DFT results

Formula	Case	Method	Remark	d_Mo-H [Å]	Smallest bond length d(Mo–Mo) [Å]	Longest Mo-Mo bond distance [Å]	Substrate–adsorbate bond distance d(Mo–Si) [Å]
bare Mo(110)	surface Mo atom (bonded to H and 10 Mo, and to Si of the adsorbate; 0.1 Å above the adsorbate-free surface's top heavy atom) beside reacted SiH2Cl2 (split into SiH2 (on Mo) and 2 × Cl (on Mo)), coverage 0.89 per nm²	r²SCAN+rVV10	other products may be lower	1.83	2.67	3.19	2.53